Formula; Space group; Theory; ΔH_f [eV atom⁻¹]
tetragonal TiSi₅Mo₂Ru₄; I4/mmm, #139; GGA-PBEsol; -0.6
trigonal Nb₆CN₂; P3̄1m, #162; GGA-PBEsol; -0.9